Calculated properties

According to r2SCAN meta-GGA, Sn2Cd3MgO8 [Pm] has a mean electron mass of 0.22 electron masses. At the DFT (PBEsol) level, the Sr_Ba⁰ defect (next to 3 Ba, 12 Mg and 1 Sr) in Mg8SrBa3 [P3m1] (36-atom cell, chemical potentials of the pure elements) shows a defect formation energy of 0.00 eV. At the HSE12s level, a (100)-oriented surface of CuBa2N2 [I4/mmm] (8.0-Å-thick slab) (remark: doubtful: it includes the strain energy of another functional's geometry) shows a surface energy of 0.67 J/m². According to r2SCAN meta-GGA, the Ir_Ru defect in FeSi-type ruthenium monosilicide (25% Ir-doped) has a lattice constant a of 4.723 Å, a mean distance from the doped site to its 13 nearest neighbours of 2.706 Å and a change in volume per atom of 1.186 %. At the DFT (PBEsol) level, Zn2Cd3SeTe4 [I-4m2] shows a hole mass (harmonic mean over directions) of 0.150 m_e, a shear modulus (Hill average) of 17.16 GPa, a Young's modulus (Hill average) of 45.84 GPa, an elastic constant C11 of 74.03 GPa and an elastic constant C12 of 26.19 GPa. At the HSE06 hybrid DFT level, NbW2Rh3Al6 [Cmmm] shows a longitudinal speed of sound in a polycrystal of 5.683 km/s, a transverse speed of sound in a polycrystal of 2.891 km/s and an elastic Debye temperature of 396.6 K. According to r2SCAN meta-GGA, the (110) surface of Hf4ZrFe5 [P4/mmm] (8.8 Å film) (remark: doubtful) has a work function of 4.34 eV. According to DFT (PBEsol), the (11-20) surface of PtSbSe [P3m1] (15.5 Å film) has a surface energy of 0.91 J/m². According to HSE06 hybrid DFT, the Pd_S⁰ defect in palladium phosphide sulfide [P213] (supercell of 24 atoms) has a density of states within about 0.4 eV of the Fermi level of 0.354 states/eV per atom. At the TM level, Al6Ti4ZrHf3 [Imm2] shows a density of states within about 0.4 eV of the Fermi level of 0.615 states/eV per atom. At the r2SCAN+SOC level, the Sc_Zr defect in GaPtZr [P-62c] (substituted fraction x = 1/12) (remark: doubtful: it includes the strain energy of another functional's geometry) shows a substitution energy of -0.23 eV. According to SevenNet-l3i5 (machine-learned potential), Bi2As2Se3O4 [Amm2] has a volume of 18.2 Å³ per atom. At the HISS level, a (010)-oriented surface of NiPt5GeSi2 [Amm2] (11.5-Å-thick slab) shows a work function of 5.14 eV. According to r2SCAN meta-GGA, Co substituting for Mg in ilmenite-type MgGeO3 [R-3] (25% Co) has a net spin moment of the cell of 3 μB and a largest spin moment on one atom of 2.611 μB. At the AM05 level, a slab cut parallel to the (110) plane of InLa (roughly 14 Å in thickness, outermost In sites occupied by Ga) shows a density of states within about 0.2 eV of the Fermi level of 0.886 states/eV per atom. According to HSE06+D3, a 2D sheet of Ga2SeS [Pmn21] (thickness 1 layer) has a calculated band gap of 3.05 eV. At the HISS level, a (11-20)-oriented surface of NiMg2O3 [P-3m1] (7.5-Å-thick slab) shows an electron affinity of 2.23 eV. As measured, LiNbO3 (R3c) has a band gap of 4.0 eV (approximate value). At the mBJ level, ferroelectric lithium niobate shows a calculated widest gap near the Fermi level of 4.230 eV and a calculated gap between filled and empty levels of 4.230 eV. According to r2SCAN+rVV10, the V_Pb⁰ defect (next to 5 S) in Pb6S4SeTe [Cm] (36-atom cell, chemical potentials of the pure elements) has a defect formation energy of 2.96 eV. According to MACE-MPA-0+D3(BJ) (machine-learned potential), the Cl_O defect (3-fold site) in orthorhombic copper germanate (substituted fraction x = 1/24) (remark: not the ground state) has a substitution energy of 1.19 eV. At the MACE-MPA-0 (machine-learned potential) level, CaSr3Ba2O6 [C2] shows an energy of formation of -2.76 eV per atom. According to HSE06 hybrid DFT, PtY2Si [P21/m] (remark: doubtful: it includes the strain energy of another functional's geometry) has an energy of formation of -1.18 eV per atom. According to DFT (PBEsol), the Cl_P defect in Y8GeP3Se4 [R-3m] (substituted fraction x = 1/6) has a density of states within about 0.4 eV of the Fermi level of 0.331 states/eV per atom. According to r2SCAN meta-GGA, RuMo3CN [C2] has a lattice constant a of 5.904 Å, a lattice constant b of 8.275 Å, a lattice constant c of 4.166 Å, a density of 9.552 g/cm³, a mean distance to the nearest neighbour of 2.095 Å and a mean distance from Mo to its 3 nearest neighbours of 2.103 Å.